{"compound": "Cu8CoGa7O16", "space_group": "P1", "method": "DFT-r2SCAN", "density [g/cm³]": 5.81, "energy above competing phases [meV/atom]": 169, "cohesive energy [eV/atom]": 4.45}
{"compound": "Pd3Ti2", "space_group": "No. 63", "method": "DFT-r2SCAN", "density [g/cm³]": 8.94, "energy above competing phases [meV/atom]": -1, "cohesive energy [eV/atom]": 4.95, "states at Fermi level [per eV per atom]": 0.67}
{"compound": "C3Hf4MoN2", "space_group": "No. 166", "method": "DFT-r2SCAN", "density [g/cm³]": 12.42, "energy above competing phases [meV/atom]": 50, "cohesive energy [eV/atom]": 7.63, "states at Fermi level [per eV per atom]": 0.22}
{"compound": "Gd8Lu7O24V", "space_group": "No. 2", "method": "DFT-r2SCAN", "density [g/cm³]": 9.00, "energy above competing phases [meV/atom]": 53, "cohesive energy [eV/atom]": 7.05}